[r2SCAN] cubic Au3Lu3Sb4 [I-43d]: bulk modulus = 90 GPa
[r2SCAN] cubic Ag3As6Ge5 [I-43m]: bulk modulus = 63 GPa
[r2SCAN] hexagonal cobalt monogermanide (CoGe) [P6/mmm]: bulk modulus = 179 GPa
[r2SCAN] orthorhombic Ag3Y [Pmmn]: bulk modulus = 85 GPa
[r²SCAN+rVV10] orthorhombic Te2Y [Immm]: bulk modulus = 52 GPa
[r2SCAN] orthorhombic MgO8Sb2Ti [Immm]: bulk modulus = 189 GPa
[r2SCAN] hexagonal NbSe2Zr [P-6m2]: bulk modulus = 139 GPa
[r2SCAN] Ge4CO6 [F-43m]: bulk modulus = 78 GPa
[r²SCAN+D4] Y2NBrF [P-3m1]: bulk modulus = 57 GPa
[r²SCAN+rVV10] NiCuBe2 [Fm-3m]: bulk modulus = 178 GPa
[r2SCAN] Mg11N [P-3m1]: bulk modulus = 45 GPa
[r2SCAN] tetragonal CuGe2Ta5 [I4/mcm]: bulk modulus = 208 GPa
[r2SCAN] BaGa12O19 [P63mc]: bulk modulus = 186 GPa
[r²SCAN+U] monoclinic F5Ni2 [C2/c]: bulk modulus = 84 GPa
[r²SCAN+rVV10] orthorhombic Se4Zr3 [Cmmm]: bulk modulus = 90 GPa
[r2SCAN] monoclinic Al2BiMo2O12Sm [P21]: bulk modulus = 162 GPa
[r²SCAN+rVV10] orthorhombic CuGaHg3Te5 [C2221]: bulk modulus = 47 GPa
[r²SCAN+U] MgFeScO4 [P4122]: bulk modulus = 173 GPa
[r²SCAN+rVV10] trigonal BiTl [P3m1]: bulk modulus = 33 GPa
[r2SCAN] triclinic ordered Hf0.875Zr0.125O2 [P-1]: bulk modulus = 204 GPa
[r2SCAN] HfTiTaMo [F-43m]: bulk modulus = 145 GPa
[r2SCAN] YRh2In [Fm-3m]: bulk modulus = 142 GPa
[r2SCAN] MgHf5N6 [C2/m]: bulk modulus = 261 GPa
[r2SCAN] monoclinic CdO11V4 [C2/m]: bulk modulus = 39 GPa
[r²SCAN+rVV10] orthorhombic CuMg2Se6 [Pbca]: bulk modulus = 62 GPa
[r²SCAN+rVV10] BiGeSe3 [R3m]: bulk modulus = 39 GPa
[r2SCAN] orthorhombic DyFe4Te4 [Cmmm]: bulk modulus = 58 GPa
[r²SCAN+rVV10] tetragonal Ga3HfIr2Ru2 [P-4m2]: bulk modulus = 242 GPa
[r2SCAN] β1-Cu3Al [Fm-3m]: bulk modulus = 152 GPa
[r²SCAN+rVV10] schafarzikite-type zinc antimonite: bulk modulus = 59 GPa
[r²SCAN+rVV10] orthorhombic Cs2Te2 [Pbam]: bulk modulus = 16 GPa
[r²SCAN+rVV10] rhombohedral AcKS2 [R-3m]: bulk modulus = 38 GPa